Formula; System; Theory; Remark; Activation barrier with respect to the separately adsorbed reactants [eV]
reaction Ru(C6H6)(chd)* + O* → Ru(chd)* + cyclo[CH(O)CHCHCHCHCH]* on Ru(0001); chd: 1,3-cyclohexadiene; rev-vdW-DF2; "this method missed its lab check; the path may rise further; only an estimate, as no saddle converged"; 1.23
step in which adsorbed NH2 and adsorbed O react to give adsorbed NH and adsorbed OH on Mo(111); -; r2SCAN+rVV10//rev-vdW-DF2; the same calculation in rev-vdW-DF2 missed its lab check; 0.83
step in which adsorbed CH3C(O)CHC(CH2)O and adsorbed O react to give adsorbed CH2C(O)CHC(CH2)O and adsorbed OH on Rh(211); -; RPBE//rev-vdW-DF2; the barrier may be too low, as DFT didn't follow the whole path; 1.05
reaction Ir(EtCp)(chd)* + O* → Ir(EtCp)* + cyclo[CH(O)CHCH2CH2CHCH]* on Ir(211); chd: 1,3-cyclohexadiene; optB88-vdW//rev-vdW-DF2; "the same calculation in rev-vdW-DF2 missed its lab check; the path may rise further; the barrier may be too low, as DFT didn't follow the whole path; a much lower path may exist; only an estimate, as no saddle converged"; 2.70